Within B3LYP, Ag2ClBr (Fd-3m) (remark: doubtful: it includes the strain energy of another functional's geometry) is found to have an E − E(R-3m ordering) of 0.054 meV atom⁻¹.